Simulation summary

4H-silicon carbide, titanium-for-silicon substitution adjacent to an oxygen-for-carbon substitution, 4H polytype, charge +1, spin 1/2, on the hexagonal site of C and the quasi-cubic site of Si, about Cs symmetry, nucleus: Ti with 3 C at 2.00 to 2.14 Å and 1 O at 2.13 Å, part of the defect and with the most spin | PBEsol on HSE06 geometries | site spin magnetisation (Voronoi-cell integration): 0.695 electrons
baddeleyite (zirconia), lanthanum-for-zirconium substitution adjacent to a gallium-for-zirconium substitution, charge -1, spin 1/2, about C1 symmetry, nucleus: O with 1 Ga at 1.93 Å, 1 O at 2.12 Å, 1 Zr at 2.13 Å and 1 La at 2.48 Å, 2.12 Å from the atom with the most spin | r²SCAN on HSE06 geometries (remark: this charge is never the stable one) | site spin magnetisation (Voronoi-cell integration): 0.455 electrons